indium gallium zinc oxide (InGaZnO4) in P2/m, O(i)–O(i) pair, cation-ordered structure, total magnetic moment 0 μB for q = +2 and 1 μB for q = +1, metastable configuration at q = +2 by HSE06 hybrid DFT (remark: a lower electronic state was found; one charge is never the lowest (negative U); the pair isn't bound at some charges; one vibration describes it poorly; such values missed their lab check) => Huang–Rhys factor on the q = +2 potential energy surface, starting from the q = +1 structure 35, effective phonon energy ħΩ in charge state +2, along the +2/+1 configuration coordinate 32 meV, effective phonon energy ħΩ in charge state +1, along the +2/+1 configuration coordinate 35 meV
B1 MgO, B(Mg) center, overall spin moment 1 μB when the defect charge is 0, 0 μB when it is -1 by DD-r2SCAN (remark: a lower electronic state was found; one vibration describes it poorly; such values missed their lab check) => Huang–Rhys factor on the q = 0 potential energy surface, starting from the q = -1 structure 39, effective phonon energy ħΩ in charge state 0, along the 0/-1 configuration coordinate 78 meV, Huang–Rhys factor on the q = -1 potential energy surface, starting from the q = 0 structure 38, effective phonon energy ħΩ in charge state -1, along the 0/-1 configuration coordinate 50 meV, full width at half maximum of the emission band at 0 K for hole capture at charge -1 0.57 eV
alpha-quartz GeO2, v(Ge) center, net spin moment: 1 μB for charge -1, 0 μB for charge -2, metastable defect configuration for charge -1 by HSE06 hybrid DFT (remark: one charge is never the lowest (negative U); one vibration describes it poorly; from an extrapolated curve; such values missed their lab check) => Huang–Rhys factor on the q = -1 potential energy surface, starting from the q = -2 structure 88
hafnium zirconium oxide (HfZrO4) in Pc, Mg(Hf)–v(O) pair, on the O sublattice with 2 Hf and 1 Zr neighbours, average bond length 2.11 Å, total magnetization 0 μB for q = +2 and 1 μB for q = +1 by r2SCAN meta-GGA (remark: one charge is never the lowest (negative U); one vibration describes it poorly; from an extrapolated curve; such values missed their lab check) => Huang–Rhys factor on the q = +2 potential energy surface, starting from the q = +1 structure 36, Huang–Rhys factor on the q = +1 potential energy surface, starting from the q = +2 structure 150